Simulation summary

With r²SCAN, we obtain for an O atom (bonded to 2 In and 2 Zn; 2.97 Å from the defect) at an O vacancy holding two H (charge 0; as two H on metals; the missing O was bonded to 2 In and 1 Ga; nearest metals Ga at 1.8 Å, In at 2.3 Å, Zn at 2.8 Å, In at 2.9 Å and Zn at 3.5 Å) in amorphous InGaZnO4 (cooled at 270 K/ps) (remark: such values missed their lab check; a learned potential made the glass; includes a lasting rearrangement of the glass) a ¹⁷O quadrupolar coupling constant C_Q of -1.91 MHz and an asymmetry parameter of the nuclear quadrupole interaction of 0.63.